Computed values

Within DFT-PBE, Ag2SeS (R-3m) is found to have a volume of 19.6 Å³ per atom.
Measurements on ZrO2 (P21/c) find a formation enthalpy of -258.1 kcal/mol (monoclinic). monoclinic zirconia was studied in DFT-PBE (remark: doubtful: it includes the strain energy of another functional's geometry), where its energy of formation equals -3.49 eV per atom.
rock-salt scandium antimonide (Fm-3m) (+2% axial strain in the [001] direction) was studied in DFT (LDA), where its lowest optical phonon at the zone centre (negative if imaginary) equals 202.5 cm⁻¹.
RuCo2Ni (P4/mmm) was studied in MACE-MPA-0 (machine-learned potential), where its bulk modulus equals 224 GPa.
Ge2ZrTiO6 (I4mm) was studied in PBEsol+U, where its mean electron mass equals 0.44 electron masses.
CrCuHgZn (P4mm) (at p = 8 GPa) was studied in DFT-PBEsol, where its density of states within about 0.2 eV of the Fermi level equals 0.495 states/eV per atom, its mean Fermi velocity equals 5.083 10⁵ m/s, its spin polarisation near the Fermi level equals -18.94 % and its largest spin moment on one atom equals 3.089 μB.
In2Ga2Al3Sb7 (I-4m2) was studied in PET-OMAD-S (machine-learned potential), where its lowest optical phonon at the zone centre (negative if imaginary) equals 32.20 cm⁻¹.
Ge3C (P-4m2) was studied in DFT-PBEsol, where its shear modulus (Hill average) equals 62.92 GPa, its Young's modulus (Hill average) equals 157.6 GPa, its elastic constant C11 equals 185.4 GPa, its elastic constant C12 equals 66.23 GPa, its elastic constant C13 equals 71.83 GPa and its elastic constant C33 equals 165.5 GPa.
Within DFT-PBE, CrPtPdNi (Cmmm) is found to have a density of states within about 0.2 eV of the Fermi level of 1.210 states/eV per atom, a spin polarisation near the Fermi level of 44.58 % and a largest spin moment on one atom of 2.384 μB.
Within DFT-PBE, Cd3SeTe2 (I-4m2) ([100] axis strained by -3.6%, remaining dimensions unchanged) is found to have a computed band gap of 0.38 eV.
MgSnO2 (P4mm) was studied in PBE+D3(BJ), where its mean electron mass equals 0.50 electron masses.
LiMnAsO4 (Pnma) was studied in hybrid DFT (HSE06) (remark: not the ground state), where its net moment equals 0.71 μB per atom.